Computed values

When inverse spinel Fe₂MgO₄ (Imma) is calculated with r²SCAN+D3 (remark: D3 may have made this false), the enthalpy of formation is -2.11 eV per atom. Experimentally, Fe2MgO4 (magnesioferrite, Fd-3m) has a formation enthalpy of -1427 kJ/mol, or -2.1135 eV/atom (298.15 K).